Simulation summary

Calculations on a RuAl bicrystal (CsCl structure type) with Al atoms replaced by Co at its Σ9 (221)[1-10] symmetric tilt boundary (1.25 solute atoms/nm²) with r2SCAN meta-GGA (remark: not checked against measurements) yield a most-stable-site segregation energy, bulk RuAl same-site reference, negative when bound of -0.19 eV.